First-principles data

Compound  Case  Functional  Remark  ²⁹Si a_iso [MHz]  Anisotropic HF interaction constant b for ²⁹Si (defined by A∥ = a + 2b) [MHz]
Si  substitutional In dopant complexed with Co at an interstitial site (In_Si–Co_i), charge 0, spin 1, about C3v symmetry, nucleus: Si with 4 Si at 2.33 to 2.39 Å and 1 Co at 2.46 Å, 2.46 Å from the atom with the most spin, mean of 3 alike  PBEsol on HSE06 geometries  the isotropic part lacks core polarization  -1.65  1.10
4H-SiC  Be atom occupying a Si lattice site complexed with a vanadium atom occupying a Si lattice site, 4H polytype, charge 0, spin 1/2, on the hexagonal site of Si and the quasi-cubic site of Si, about C1 symmetry, nucleus: Si with 4 C at 1.86 to 1.90 Å, 1.86 Å from the atom with the most spin, the highest in isotropic coupling's size of 3 such  DD-PBE0 on HSE06 geometries  the isotropic part lacks core polarization  24.5  -1.35